Calculated properties

Ge4SSe2Te in Pm, +4.5% shear strain between [010] and [100]; rev-vdW-DF2; mean distance to the nearest neighbour 2.552 Å; shortest distance from S to its first shell of neighbours 2.422 Å; longest distance from S to its first shell of neighbours 2.542 Å